DFT results

Crystal & Symmetry & Case & Theory & Separation of the indium–arsenic neighbours most extended by the load at 27.5% applied tensile strain [Å] \\
\hline
InAs & F-43m & under uniaxial tension along [110], all other stress components relaxed & r2SCAN & 2.892 \\